Simulation summary

Crystal; System; Functional; Remark; Result
α-aluminium oxide; Cl_{O}–C_{Al}, charge 0, atom: C with 2 O at 1.39 to 1.41 Å, 1 Cl at 2.01 Å and 1 Al at 2.17 Å, part of the defect; r²SCAN; -; Bader charge of C (ground state) 0.90 e
Si(100)-(2×1), with one F on each dimer atom; "C atom (bonded to 3 H and N; C-N 1.45 Å; one of 4 alike) of intact adsorbed ZrCp(NMe2)3, coverage 0.85 per nm²"; r2SCAN on r2SCAN+rVV10 geometries; at best metastable, as a reacted form is lower; "Bader charge of C (ground state) 0.33 e; Bader charge of C (with the core hole, counting its charge) -0.75 e; adsorbate's gain of Bader electrons with the core hole (which overstates the charge transfer) 0.12; range of the initial-state C 1s shifts over the like atoms (highest less lowest) 0.48 eV"